clean Ru(0001) surface, reaction Ru(dmbd)(CO)3 → C9H9O3Ru* + H* (by C-H scission; Ru(dmbd)(CO)3 = tricarbonyl(2,3-dimethylbutadiene)ruthenium) at a full inhibitor layer of acetylacetone (enol) (bound by Hacac → C5H7O2* + ½ H2; 2.5 per nm²), less one molecule per cell,, 1.57 nm² supercell
functional: r2SCAN+rVV10
remark: the inhibitors move aside, over an unknown barrier
length of the reacting C–H bond in the transition-state structure: 1.59 Å
length of the reacting H–Ru bond in the transition-state structure: 3.31 Å
length of the reacting C–Ru bond in the transition-state structure: 2.23 Å

clean W(110) surface, reaction Hf(NMe2)4 → C8H23HfN4* + H* (by C-H scission; Hf(NMe2)4 = tetrakis(dimethylamido)hafnium) at a full inhibitor layer of methanethiol (bound by MeSH → CH3S* + ½ H2; 8.1 per nm²), 1.48 nm² supercell
functional: r2SCAN+rVV10
length of the reacting C–H bond in the transition-state structure: 1.79 Å
length of the reacting H–W bond in the transition-state structure: 1.96 Å
length of the reacting C–W bond in the transition-state structure: 3.39 Å

clean Co(0001) surface, reaction Ru(EtCp)2 → C14H17Ru* + H* (by C-H scission; Ru(EtCp)2 = bis(ethylcyclopentadienyl)ruthenium) at a full inhibitor layer of (dimethylamino)trimethylsilane (bound by SiMe3(NMe2) → SiC5H14N* + ½ H2; 2.0 per nm²), less one molecule per cell,, 1.47 nm² supercell
functional: r2SCAN+rVV10
length of the reacting C–H bond in the transition-state structure: 1.43 Å
length of the reacting H–Co bond in the transition-state structure: 1.52 Å
length of the reacting C–Co bond in the transition-state structure: 2.60 Å

clean Mo(110) surface, reaction Mo(C6H6)2 → C12H11Mo* + H* (by C-H scission) at a full inhibitor layer of (dimethylamino)trimethylsilane (bound by SiMe3(NMe2) → SiC5H14N* + ½ H2; 2.0 per nm²), 1.54 nm² supercell
functional: r2SCAN+rVV10
remark: an unconfirmed saddle; the inhibitors move aside, over an unknown barrier
length of the reacting C–H bond in the transition-state structure: 1.49 Å
length of the reacting H–Mo bond in the transition-state structure: 1.83 Å
length of the reacting C–Mo bond in the transition-state structure: 2.19 Å